crystal; system; theory; remark; O 1s binding energy shift in the initial-state approximation, relative to the O mean in the pristine film [eV]; defect-induced initial-state shift in the O 1s binding energy of the same atom [eV]
melt-quenched amorphous InGaZnO4 (quench rate 3 K/ps); "O atom (bonded to 2 Ga and 1 Zn; 2.49 Å from the defect) at interstitial H (charge -1; as a hydroxyl; nearest metals Ga at 2.4 Å, Zn at 2.5 Å, Zn at 2.9 Å, Zn at 2.9 Å and Ga at 3.1 Å)"; DFT-r2SCAN; "not checked against measurements; a learned potential made the glass; metals trap two of the electrons, and in HSE06 such forms are almost never as stable as charge +1; without the cell's charged background, about 0.2 eV higher per unit of positive charge; with the core hole its sign may differ"; -0.01; -0.14